First-principles data

Q: What does r2SCAN+rVV10 give for vacancy-compensated Sr-doped Pca2₁ Hf₀.₅Zr₀.₅O₂, Sr on 6.25% of cation sites and vacancies on 3.12% of O sites ((111) film, 0% biaxial strain, one Hf₁₅Zr₁₅Sr₂O₆₂ SQS)?
A: The cell volume divided by the number of cation sites is 34.01 Å3, the mean polar displacement of the anions from their fluorite sites is 0.277 angstrom and the mean in-plane stress (tensile positive) is 0.0 GPa.

Task: estimate the r2SCAN+rVV10 result for zinc blende GaN with Zn on 4.17% of the cation sites and Ta on 2.08% of the cation sites (stress-free, one quasi-random Ga45Zn2TaN48 cell).
Answer: cell volume divided by the number of cation sites 22.81 Å3

Task: estimate the r2SCAN+rVV10 result for vacancy-compensated Cd-doped Pca2₁ Hf₀.₅Zr₀.₅O₂, Cd on 6.25% of cation sites and vacancies on 3.12% of O sites (zero pressure, one Hf₁₅Zr₁₅Cd₂O₆₂ SQS).
Answer: cell volume divided by the number of cation sites 33.74 Å3 and mean polar displacement of the anions from their fluorite sites 0.273 angstrom

Task: estimate the r2SCAN+rVV10 result for HfO₂:(Y,Ta) in the polar Pca2₁ phase, on 12.5% and 12.5% of cation sites respectively (cell relaxed to zero stress, single Hf₂₄Y₄Ta₄O₆₄ SQS, lowest-energy polarization inversion path found with no imposed uniformity, 32 f.u.).
Answer: transition-state volume per cation 33.76 Å3 and theoretical VBM–CBM gap (at the transition state) 4.24 eV

Task: estimate the r2SCAN+rVV10 result for polar orthorhombic Hf₀.₇₅Zr₀.₂₅O₂ (space group Pca2₁) (zero pressure, one Hf₂₄Zr₈O₆₄ SQS).
Answer: cell volume divided by the number of cation sites 33.30 Å3 and mean polar displacement of the anions from their fluorite sites 0.287 angstrom

Q: What does r2SCAN+rVV10 give for wz-AlN with a cation-site La concentration of 33.3% ((0001) film, +3% biaxial strain, one Al₃₂La₁₆N₄₈ SQS)?
A: The cell volume divided by the number of cation sites is 27.59 Å3, the axial ratio c/a is 1.514, the average internal structural parameter u is 0.3939 and the mean in-plane stress (tensile positive) is 6.0 GPa.

Task: estimate the r2SCAN+rVV10 result for vacancy-compensated Y-doped Pca2₁ Hf₀.₅Zr₀.₅O₂, Y on 6.25% of cation sites and vacancies on 1.56% of O sites ((001) film, -3% biaxial strain, one Hf₁₅Zr₁₅Y₂O₆₃ SQS).
Answer: cell volume divided by the number of cation sites 32.53 Å3, mean polar displacement of the anions from their fluorite sites 0.290 angstrom and mean in-plane stress (tensile positive) -15.0 GPa

Task: estimate the r2SCAN+rVV10 result for polar orthorhombic HfO₂ (space group Pca2₁) (film orientation (011), biaxial strain -3%, switching mode uniform, path via tetragonal).
Answer: transition-state volume per cation 32.23 Å3 and theoretical VBM–CBM gap (at the transition state) 5.15 eV

Task: estimate the r2SCAN+rVV10 result for wurtzite Al0.67Sc0.33N with B on 8.33% of the cation sites (stress-free, one quasi-random Al28Sc16B4N48 cell, uniform polarization reversal through the layered hexagonal structure).
Answer: transition-state volume per cation 21.56 Å3, (c/a)_TS 1.322 and theoretical VBM–CBM gap (at the transition state) 1.98 eV

Q: What does r2SCAN+rVV10 give for vacancy-compensated Ba-doped Pca2₁ HfO₂, Ba on 3.12% of cation sites and vacancies on 1.56% of O sites ((111) film, equibiaxial strain -1%, one SQS realization (Hf₃₁BaO₆₃), lowest unconstrained path found for polarization switching in 32 f.u.)?
A: The transition-state volume per cation is 33.36 Å3 and the theoretical VBM–CBM gap (at the transition state) is 4.55 eV.

Task: estimate the r2SCAN+rVV10 result for Al₀.₆₇Sc₀.₃₃N in the flat-layer P6_3/mmc-type hexagonal structure (planarity imposed), cation sites 6.25% occupied by Ti and 2.08% vacant for charge neutrality (zero pressure, one Al₂₈Sc₁₆Ti₃N₄₈ SQS).
Answer: cell volume divided by the number of cation sites 22.05 Å3 and axial ratio c/a 1.244

Q: What does r2SCAN+rVV10 give for Pca2₁ Hf₀.₅Zr₀.₅O₂ with 6.25% Ti on the cation sites ((111) film, -2% biaxial strain, Hf₁₅Zr₁₅Ti₂O₆₄ SQS cell, homogeneous polarization switching via Pbcm with O crossing the cation planes)?
A: The transition-state volume per cation is 31.91 Å3 and the theoretical VBM–CBM gap (at the transition state) is 3.55 eV.

Task: estimate the r2SCAN+rVV10 result for magnesium- and tantalum-codoped wurtzite AlN, with 16.7% and 8.33% of cation sites occupied, respectively (ε = +3% (biaxial), (0001) film, Al₃₆Mg₈Ta₄N₄₈ SQS supercell, collective wurtzite-to-wurtzite inversion via the layered-hexagonal geometry).
Answer: transition-state volume per cation 19.94 Å3, (c/a)_TS 1.311 and theoretical VBM–CBM gap (at the transition state) 0.93 eV

Task: estimate the r2SCAN+rVV10 result for polar orthorhombic (Pca21) ZrO2 with In on 12.5% of the cation sites and Ta on 12.5% of the cation sites (stress-free, one quasi-random Zr24In4Ta4O64 cell, uniform polarization reversal through the tetragonal structure).
Answer: transition-state volume per cation 33.94 Å3 and theoretical VBM–CBM gap (at the transition state) 4.17 eV

Task: estimate the r2SCAN+rVV10 result for Pca2₁ ZrO₂ with 6.25% Ti on the cation sites (zero pressure, one Zr₃₀Ti₂O₆₄ SQS).
Answer: cell volume divided by the number of cation sites 33.62 Å3 and mean polar displacement of the anions from their fluorite sites 0.280 angstrom

Task: estimate the r2SCAN+rVV10 result for h-BN-like AlN with 50% Sc substitution on the cation sublattice, layers constrained to be planar (pinned to the wurtzite polymorph's (0001) surface mesh, biaxial in-plane strain of +1%, cation disorder from a single Al₂₄Sc₂₄N₄₈ SQS).
Answer: cell volume divided by the number of cation sites 22.37 Å3, axial ratio c/a 1.293 and mean in-plane stress (tensile positive) -9.8 GPa

Q: What does r2SCAN+rVV10 give for layered hexagonal (held flat) AlN with Zn on 18.8% of the cation sites and compensating vacancies on 6.25% of the N sites (stress-free, one quasi-random Al39Zn9N45 cell)?
A: The cell volume divided by the number of cation sites is 20.11 Å3 and the axial ratio c/a is 1.255.

Task: estimate the r2SCAN+rVV10 result for ZrO₂:(Gd,Ta) in the polar Pca2₁ phase, on 6.25% and 6.25% of cation sites respectively (cell relaxed to zero stress, single Zr₂₈Gd₂Ta₂O₆₄ SQS, lowest-energy polarization inversion path found with no imposed uniformity, 32 f.u.) (remark: 4f levels left out).
Answer: transition-state volume per cation 34.23 Å3 and theoretical VBM–CBM gap (at the transition state) 4.30 eV

Q: What does r2SCAN+rVV10 give for charge-compensated Sc-doped tetragonal Hf₀.₅Zr₀.₅O₂ (P42/nmc) with Sc on 6.25% of cation sites and vacancies on 1.56% of O sites (polar-phase (001) in-plane lattice, ε_∥ = -2%, this phase in its lowest-energy epitaxial orientation, single quasirandom Hf₁₅Zr₁₅Sc₂O₆₃ supercell)?
A: The cell volume divided by the number of cation sites is 32.34 Å3 and the mean in-plane stress (tensile positive) is -7.7 GPa.

Q: What does r2SCAN+rVV10 give for non-polar orthorhombic (Pbcn) Hf0.5Zr0.5O2 with Sn on 6.25% of the cation sites and uncompensated vacancies on 3.12% of the O sites (stress-free, one quasi-random Hf15Zr15Sn2O62 cell)?
A: The cell volume divided by the number of cation sites is 36.13 Å3.

Task: estimate the r2SCAN+rVV10 result for wurtzite Al0.67Sc0.33N with Ge on 6.25% of the cation sites and compensating vacancies on 2.08% of the cation sites (stress-free, one quasi-random Al28Sc16Ge3N48 cell, lowest unconstrained path found for polarization reversal in 48 formula units).
Answer: transition-state volume per cation 23.21 Å3, (c/a)_TS 1.491 and theoretical VBM–CBM gap (at the transition state) 2.87 eV

Task: estimate the r2SCAN+rVV10 result for polar orthorhombic (Pca21) HfO2 with Lu on 12.5% of the cation sites and compensating vacancies on 3.12% of the O sites (stress-free, one quasi-random Hf28Lu4O62 cell, uniform polarization reversal with the polar and spacer layers swapping roles).
Answer: transition-state volume per cation 33.58 Å3 and theoretical VBM–CBM gap (at the transition state) 4.46 eV

Q: What does r2SCAN+rVV10 give for polar orthorhombic Hf₀.₅Zr₀.₅O₂ (space group Pca2₁) ((001) film, equibiaxial strain +1%, one SQS realization (Hf₁₆Zr₁₆O₆₄), lowest unconstrained path found for polarization switching in 32 f.u.) (remark: the saddle is unconfirmed)?
A: The transition-state volume per cation is 34.40 Å3 and the theoretical VBM–CBM gap (at the transition state) is 4.66 eV.

Task: estimate the r2SCAN+rVV10 result for wurtzite Al0.75Sc0.25N with compensating vacancies on 4.17% of the cation sites and compensating vacancies on 4.17% of the N sites (stress-free, one quasi-random Al34Sc12N46 cell, lowest unconstrained path found for polarization reversal in 48 formula units).
Answer: transition-state volume per cation 22.71 Å3, (c/a)_TS 1.516 and theoretical VBM–CBM gap (at the transition state) 2.03 eV